Task: estimate the r²SCAN+U result for Co₂BiBP₂O₁₀(010) surface (space group P2₁/m, no. 11) (half a plane of O termination above half a plane of O, P, Co, O, O, BiBO₂, O, O, Co, P and 2 O).
Answer: m_loc of the uppermost Co sites 2.52 μ_B

Task: estimate the r2SCAN result for the (001) surface of PrCoGa (space group Pnma) (ending in Pr over Ga) (remark: 4f moments left out).
Answer: m_loc of the uppermost Co sites 1.36 μ_B